First-principles data

Formula	Symmetry	System	Theory	Remark	Relative energy vs. the Cm ordering with 46% heteroatomic pairs [meV/atom]
Zn₃Hg₂Se₂STe₂	P1	P1 order with 54% unlike pairs	HSE06	doubtful: it includes the strain energy of another functional's geometry	1.171